Calculated properties

When Ge₇Si in P3m1, no. 156 (-0.5% biaxial strain in the (0001) plane) is calculated with GFN1-xTB (tight binding), the strain energy is 0.575 meV/atom and the average in-plane normal stress (+ tensile, − compressive) is -0.750 GPa. We ran PET-OMAD-S (machine-learned potential) on HfPb₅C₃Ge₃ in P3m1, no. 156 (at 8 GPa) and found that its average volume per atom is 20.1 Å^3/atom. When CsPbI₂Br perovskite in P4/mmm, no. 123 is calculated with PET-OMAD-S (machine-learned potential), the formation energy is -1.21 eV per atom. We ran PBE+D3(BJ) on CdSnBr₆ in R3, no. 146 and found that its bulk elastic modulus is 13 GPa. When GaP (-1% biaxial strain in the (110) plane) is calculated with PW91, the hole effective mass (harmonic mean over directions) is 0.197 mₑ, the strain energy is 2.401 meV/atom and the average in-plane normal stress (+ tensile, − compressive) is -1.766 GPa. Measurements on unstrained GaP (cubic, F-43m) find a hole mass of 0.6 m_e. We ran PBEsol on θ-TaN in P-6m2, no. 187 (+1% biaxial strain in the (0001) plane) (remark: without LO-TO splitting) and found that its ω_max(Γ) is 542 1/cm. When YLu2F9 in P-3m1 (+2% uniaxial strain along [11-20]) is calculated with PBEsol, the strain energy is 1.734 meV/atom and the σ_uniaxial (tensile > 0) is 2.543 GPa. We ran PBE on alpha-PbO2-type GeO₂ and found that its calculated minimum direct band gap is 1.900 eV. When GeO2 (rutile, P42/mnm) is measured, the band gap is 4.68 eV. When Ru₁₁Pt in Pmm2, no. 25 is calculated with LAK, the calculated band gap Eg is 0.00 eV. We ran RPBE on a sheet of ZrSnSe4 (+1.2% biaxial strain in its plane) and found that its workfunction is 5.95 eV. When NaCdSb in Pnma, no. 62 (+1.6% biaxial strain in the (001) plane) is calculated with PBEsol, the lattice constant a is 8.054 Å, the b is 4.811 Å, the c is 8.311 Å, the ρ_calc is 5.304 g/cm³, the ⟨dNN⟩ is 2.977 Å and the shortest Cd–X distance (X in the first shell) is 2.854 Å. When GeBiSbS₄ in R3m, no. 160 (-1% biaxial strain in the (0001) plane) is calculated with rev-vdW-DF2 (remark: doubtful: the gap is so narrow that the bands may be inverted), the electron effective mass is 0.73 mₑ.